Simulation summary

Within HSE06 hybrid DFT, Pd substituting for Hf in HZO (Cmmm) is found to have a nearest-neighbor Pd-O distance (charge state 0) of 2.02 angstrom, a Pd dopant offset from the lattice site at q = 0 of 0.00 angstrom, a nearest-neighbor Pd-O distance (charge state -1) of 2.04 angstrom, a Pd dopant offset from the lattice site at q = -1 of 0.00 angstrom, a nearest-neighbor Pd-O distance (charge state -2) of 2.17 angstrom and a Pd dopant offset from the lattice site at q = -2 of 0.00 angstrom.
Pd substituting for Nb in rhombohedral LN (R3c) was studied in DD-RSH-CAM (remark: this charge state isn't settled), where its nearest-neighbor Pd-O distance (charge state +7) equals 1.86 angstrom, its Pd dopant offset from the lattice site at q = +7 equals 0.55 angstrom, its nearest-neighbor Pd-O distance (charge state +6) equals 1.85 angstrom and its Pd dopant offset from the lattice site at q = +6 equals 0.53 angstrom.